DFT results

Task: estimate the r2SCAN result for zinc sulphate in No. 216 (remark: doubtful).
Answer: hole mass (harmonic mean over directions) 7.370 m_e

Q: What does r2SCAN give for MgCd2ZnS4 in R3m?
A: The hole mass (harmonic mean over directions) is 0.469 m_e.

Task: estimate the r2SCAN result for Zr3GeO8 in Pmmm (+3% uniaxial strain along [010], other dimensions held).
Answer: hole mass (harmonic mean over directions) 2.126 m_e, energy relative to the unstrained cell 13.18 meV/atom and uniaxial stress, positive in tension 11.60 GPa

Task: estimate the PBE result for Pb3ZrTi2O9 in No. 35.
Answer: hole mass (harmonic mean over directions) 0.591 m_e

Task: estimate the PBEsol result for Sr2ZrHfO6 in Amm2 (at 4 GPa) (remark: doubtful).
Answer: hole mass (harmonic mean over directions) 1.271 m_e

Q: What does PBEsol give for Sc7InN8 in No. 12 (+1% biaxial strain in the (010) plane, other dimensions held)?
A: The hole mass (harmonic mean over directions) is 0.364 m_e.

Task: estimate the PBE result for Zn2TiGeO6 in No. 146.
Answer: hole mass (harmonic mean over directions) 2.949 m_e, shear modulus (Hill average) 82.67 GPa, Young's modulus (Hill average) 214.0 GPa, elastic constant C11 330.4 GPa and elastic constant C12 147.4 GPa

Q: What does PBE give for Li2TaNbS6 in No. 146?
A: The hole mass (harmonic mean over directions) is 0.734 m_e.

Q: What does PBE+D3(BJ) give for WMo3S4Se4 in No. 156 (+2% biaxial strain in the (0001) plane, other dimensions held)?
A: The hole mass (harmonic mean over directions) is 0.807 m_e, the energy relative to the unstrained cell is 11.03 meV/atom and the mean in-plane stress, positive in tension is 4.775 GPa.

Task: estimate the PBE result for aluminum nitride.
Answer: hole mass (harmonic mean over directions) 0.674 m_e

Task: estimate the PBE result for RbAu2Br3 in Cmcm (remark: doubtful).
Answer: hole mass (harmonic mean over directions) 0.959 m_e

Q: What does PBEsol give for Al2GaBAs4 in No. 111 (+2.4% biaxial strain in the (001) plane, other dimensions held)?
A: The hole mass (harmonic mean over directions) is 0.140 m_e, the energy relative to the unstrained cell is 12.79 meV/atom and the mean in-plane stress, positive in tension is 4.001 GPa.

Q: What does PBEsol give for MgZn4O5 in No. 44 (remark: doubtful)?
A: The hole mass (harmonic mean over directions) is 0.571 m_e.

Task: estimate the PBE result for GeSiO4 in No. 31.
Answer: hole mass (harmonic mean over directions) 1.318 m_e

Q: What does PBEsol give for GaAlAs2 in No. 156 (+3.6% biaxial strain in the (0001) plane, other dimensions held)?
A: The hole mass (harmonic mean over directions) is 0.102 m_e.

Q: What does PBE give for Li4SrSe2Br2 in No. 123 (+1.5% uniaxial strain along [110], other dimensions held)?
A: The hole mass (harmonic mean over directions) is 0.870 m_e, the energy relative to the unstrained cell is 0.726 meV/atom and the uniaxial stress, positive in tension is 0.664 GPa.

Q: What does PBE give for Cd3MgSe2Te2 in P3m1?
A: The hole mass (harmonic mean over directions) is 0.255 m_e.

Task: estimate the rev-vdW-DF2 result for h-boron nitride (-1% uniaxial strain along [11-20]) (remark: doubtful).
Answer: hole mass (harmonic mean over directions) 0.938 m_e

Task: estimate the GFN1-xTB (tight binding) result for SnSi4C5 in No. 156 (+3% uniaxial strain along [1-100], other dimensions held).
Answer: hole mass (harmonic mean over directions) 1.068 m_e, energy relative to the unstrained cell 12.49 meV/atom and uniaxial stress, positive in tension 11.17 GPa

Q: What does PBE give for GeTiO3 in No. 99?
A: The hole mass (harmonic mean over directions) is 0.708 m_e.

Task: estimate the PBE result for ScGaAl2N4 in No. 6 (+4.5% biaxial strain in the (010) plane, other dimensions held) (remark: doubtful).
Answer: hole mass (harmonic mean over directions) 1.363 m_e

Task: estimate the MS2 result for In3P2As in C2221.
Answer: hole mass (harmonic mean over directions) 0.099 m_e

Task: estimate the rSCAN result for Hf3ZrO8 in Pmm2 (remark: doubtful).
Answer: hole mass (harmonic mean over directions) 1.213 m_e

Q: What does PBE give for InPS4 in No. 82 (+3% uniaxial strain along [100])?
A: The hole mass (harmonic mean over directions) is 0.997 m_e, the energy relative to the unstrained cell is 1.352 meV/atom and the uniaxial stress, positive in tension is 0.603 GPa.